DFT results

Within optB86b-vdW, parallel-stacked bilayer WSe2 along the AbA BcB → AbA CaC sliding path (under a normal load of 4 GPa, stacking sequence read from the bottom, uppercase = anion) (remark: not checked against measurements; sensitive to the choice of valence shells) is found to have a sliding barrier of 41.14 meV per unit cell, a sliding barrier per area of 4.371 meV/Å² and a peak interlayer shear stress of 1154 MPa.

Within r²SCAN on r²SCAN+rVV10 geometries, reacted XeF2 (split into Xe (with no bond to the surface) and 2 × F (on Ti)) on (111) surface of TiN with a full oxygen overlayer where the next nitrogen layer would lie and hydrogen on every third oxygen atom (coverage = 1.08/nm2) (remark: an idealized termination; other products may be lower) is found to have a work function with the adsorbate of 4.41 eV.

Within transition-state theory on HSE06-D3(BJ)//r²SCAN+rVV10, the reaction SiH3Cl(g) → SiH3* + Cl* (dissociative adsorption) at two neighbouring top atoms (bare Si and bare Si) on H-terminated Si(111) except at the reaction site (1.15 nm² slab cell) (remark: r2SCAN+rVV10 missed its lab check on barriers) is found to have a log10 of the rate of crossing the barrier in s⁻¹ (from the gas at 1 Torr, per free site, 400 °C) of 3.4, a log10 of the rate of crossing the barrier in s⁻¹ (from the gas at 1 Torr, per free site, 600 °C) of 3.1, a log10 of the rate of crossing the barrier in s⁻¹ (from the gas at 1 Torr, per free site, 800 °C) of 3.0, a log10 of the rate of crossing the barrier in s⁻¹ (from the gas at 1 Torr, per free site, 1000 °C) of 3.0, a log10 of the rate constant of crossing the barrier in s⁻¹ (from the adsorbed state, 400 °C) of 10.3 and a log10 of the rate constant of crossing the barrier in s⁻¹ (from the adsorbed state, 600 °C) of 10.5.

the aqueous half-reaction [Cu(C2H3N3)(H2O)5]²⁺ + e⁻ ⇌ [Cu(C2H3N3)(H2O)2]⁺ + 3 H2O (ligand, in any protonation state: 1,2,3-triazole) was studied in r²SCAN-D4/SMD//B3LYP-D4 with 12 explicit outer waters (remark: the method's mean absolute error on like measurements is 0.30 V), where its standard reduction potential vs SHE equals 0.24 V.

Within DFT-HSE06, a vacant O site near the interface of the HfO2/SiO2 stack on the (001) face of Si (0.2 Å into the Si from interface 4, the lower (001) face of Si against SiO2, at a site bonded to 2 Si) (remark: one site in one model) is found to have a net spin moment (charge state 0) of 0.00 μB and a shortest distance across the vacancy, Si-Si (charge state 0) of 2.54 Å.

the polar Pca2₁ phase of Hf0.5Zr0.5O2 with 6.25 cat.% Gd and compensating vacancies on 1.56% of O sites ((001) film, +2% biaxial strain, one Hf15Zr15Gd2O63 SQS) was studied in DFT (LDA) (remark: not checked against measurements), where its mean static permittivity (at fixed strain) equals 24.9, its static permittivity normal to the film (at fixed strain) equals 25.6, its mean optical permittivity equals 5.26, its static permittivity along the long axis a (at fixed strain) equals 21.5, its static permittivity along b (at fixed strain) equals 27.7 and its static permittivity along the polar axis c (at fixed strain) equals 25.6.

the elementary step Al(C2H5)3* + TiF4* → Al(C2H5)3F* + TiF3* on the Al-terminated (110) surface of γ-TiAl was studied in harmonic transition-state theory on optB88-vdW//rev-vdW-DF2 (remark: the same calculation in rev-vdW-DF2 missed its lab check on barriers; only an estimate, as no saddle converged), where its log10 of the forward rate constant in s⁻¹ (200 °C, per site at unit coverages) equals 5.5, its log10 of the forward rate constant in s⁻¹ (300 °C, per site at unit coverages) equals 6.8 and its log10 of the forward rate constant in s⁻¹ (400 °C, per site at unit coverages) equals 7.8.

Within r²SCAN+rVV10, LaGaO3 (4H) (at zero stress) (remark: not checked against measurements; the 4H hexagonal cell's phonons weren't tested) is found to have an energy relative to the perovskite phase of 428.5 meV per formula unit.

Within optB88-vdW//rev-vdW-DF2, N2 adsorbed on Ru(0001) precovered with 1.3 PhEt per nm² (1.59 nm² cell, PhEt: ethylbenzene) (remark: the same calculation in rev-vdW-DF2 missed its lab check on clean surfaces) is found to have an adsorption energy (negative if bound) of -0.74 eV.

WAl5(10-12) surface in P6322, no. 182 (outer planes as cut: AlW/Al2/AlW/Al2 at depths of 0.0/0.5/1.0/1.5 Å) was studied in rev-vdW-DF2 (remark: not checked against measurements), where its work function equals 4.43 eV.

The reaction H* + H* → H2(g) (recombinative desorption) at two bonded surface atoms (Ge-H and Ge-H) on Si(110)-H surface (1.25 nm² slab cell) was studied in HSE06-D3(BJ)//r²SCAN+rVV10 with a CCSD(T) cluster correction (remark: r2SCAN+rVV10 missed its lab check on barriers; a higher saddle may lie on the way; other bonds change too; the surface rearranged as it relaxed), where its activation barrier equals 2.70 eV and its reverse barrier (from the adsorbed products) equals 1.18 eV.

tetragonal Ni12P5 was studied in rev-vdW-DF2 (remark: has imaginary modes), where its shortest Ni-Ni distance equals 2.515 Å and its shortest Ni-P distance equals 2.212 Å.